{"compound": "orthorhombic ZrCo2Ge", "space_group": "No. 71", "method": "DFT-r2SCAN", "electronic DOS in a window of about ±0.4 eV centered on the Fermi energy [states/eV per atom]": 0.221, "spin polarisation of the electronic states near the Fermi level [%]": 77.78, "highest phonon frequency at q = 0 for the cell used in the calculation [cm⁻¹]": 252.6, "maximum local spin moment [Bohr magnetons]": 1.192}
{"compound": "orthorhombic Mg7S3Te4", "space_group": "No. 44", "method": "MACE-MPA-0 (machine-learned potential)", "remark": "without LO-TO splitting", "ω_max(Γ) [cm⁻¹]": 344}
{"compound": "Ti2FeIr2PdAl2", "space_group": "P-4m2", "method": "r2SCAN-L", "theoretical VBM–CBM gap [eV]": 0.00}
{"compound": "cubic MgLaAuGa", "space_group": "No. 216", "method": "DFT-HSE06", "lowest zone-center optical phonon frequency (negative if imaginary) [cm⁻¹]": 73.93}
{"compound": "orthorhombic BiGaO3", "space_group": "No. 54", "system": "uniaxial strain ∥ [001]: +2.4%, transverse dimensions constant", "method": "DFT-PBEsol", "theoretical VBM–CBM gap [eV]": 1.87}
{"compound": "orthorhombic MgPt2Ni", "space_group": "No. 65", "method": "DFT-HSE06", "magnetization M [Bohr magnetons per atom]": 0.38}
{"compound": "trigonal TiNbMo4", "space_group": "No. 164", "method": "DFT-r2SCAN", "lowest zone-center optical phonon frequency (negative if imaginary) [cm⁻¹]": 175.3}
{"compound": "Te4Bi3AsSe2", "space_group": "Cm", "method": "r2SCAN+D4+SOC", "V/N [Å³ per atom]": 31.7}
{"compound": "tetragonal AgGaZn5", "space_group": "No. 123", "method": "DFT (LDA)", "remark": "doubtful: it includes the strain energy of another functional's geometry", "formation energy from the elements [eV atom⁻¹]": 0.09}
{"compound": "CuCN", "space_group": "P6mm", "method": "PBEsol+D3(BJ)", "theoretical E_g (direct) [eV]": 0.966}
{"compound": "rhombohedral Sc2SeTe2", "space_group": "No. 166", "system": "+2.25% [1-100]/[11-20] shear strain", "method": "optB86b-vdW", "theoretical VBM–CBM gap [eV]": 0.00}
{"compound": "MgZnO2", "space_group": "Pmn21", "system": "+1.6% biaxial strain in the (001) plane, other dimensions held", "method": "optPBE-vdW", "E_strained − E_unstrained [meV/atom]": 5.104, "direction-averaged in-plane stress σ_ip (positive for tension) [GPa]": 4.031}